DFT results

Nb5Al [Cmmm], (010) surface, 6.8 Å film | r2SCAN meta-GGA | N(E) within ~0.2 eV of EF 1.468 states/eV per atom
triclinic MgCd2SeTe2 [P1, triclinic], S_Se (next to 2 Cd and 2 Mg), 1 in every 6 substituted | GGA-PBEsol | substitution energy -0.17 eV
tetragonal Rh4Pt [I4/m, tetragonal] | r2SCAN meta-GGA | N(E) within ~0.2 eV of EF 1.385 states/eV per atom
monoclinic W7Mo5 [C2/m, monoclinic] | PET-OMat-S (machine-learned potential) (remark: without LO-TO splitting) | maximum zone-center phonon frequency (no LO-TO splitting) 259 cm⁻¹
orthorhombic Y2Cu2O2SeS [Imma, orthorhombic] | HSE06 hybrid DFT | directionally averaged hole effective mass (harmonic mean) 0.667 mₑ | alloy formation enthalpy from the P4/nmm parent compounds YCuOSe and YCuOS 4.036 meV/atom
orthorhombic LaNi2SbN (100) surface [Cmcm, orthorhombic], 5.6 Å slab | r²SCAN+rVV10 | surface energy γ 1.64 J/m^2
Mg3RhCu2, slab model of the (110) surface, ≈9-Å-thick layer | GGA-PBEsol | lattice constant a 4.431 Å | b lattice parameter 9.117 Å | average nearest-neighbour interatomic distance 2.617 Å | out-of-plane distance between the outermost atoms 7.171 Å
Sc6As3PS2 [P-1], N substituting for S, 1 in 6 | GGA-PBEsol | N(E) within ~0.4 eV of EF 0.278 states/eV per atom
monoclinic TiRuO3 [P2_1/m, monoclinic], Cd_Ti, 1 in every 8 substituted | TASK | total spin moment ms of the cell 2 Bohr magnetons | maximum local spin moment 0.935 Bohr magnetons
orthorhombic LiSrHTa2O7 [Ama2, orthorhombic], Ru_Ta (6-fold site), 12.5% Ru-doped | r2SCAN meta-GGA (remark: doubtful: two programs disagree under PBEsol) | maximum local spin moment 1.689 Bohr magnetons
monoclinic ordered Cs0.5Rb0.5Ag3Se2 [Cm, monoclinic] | MS-B86bl | directionally averaged hole effective mass (harmonic mean) 0.532 mₑ
orthorhombic Rh4Ni (001) surface [Immm, orthorhombic], 6.6 Å slab | r²SCAN+SOC (remark: doubtful) | magnetic moment per atom 0.88 μB/atom
hexagonal Fe6Ge2P (10-10) surface [P-62m, hexagonal], 10.9 Å slab | r2SCAN meta-GGA | N(E) within ~0.2 eV of EF 0.517 states/eV per atom | degree of spin polarisation around EF -31.03 % | maximum local spin moment 2.877 Bohr magnetons
hexagonal Ba2Al (10-10) surface [P-62m, hexagonal], 15.2 Å slab | r2SCAN meta-GGA | surface energy γ 0.42 J/m^2
Mg2Cu3Ga [P63/mmc] | mBEEF (remark: doubtful: it includes the strain energy of another functional's geometry) | heat of formation -0.31 eV atom⁻¹
tetragonal Cu2NiAsS4 (100) surface [I-42m, tetragonal], 7.8 Å slab | vdW-DF-C09 (remark: doubtful: it includes the strain energy of another functional's geometry) | surface energy γ 0.78 J/m^2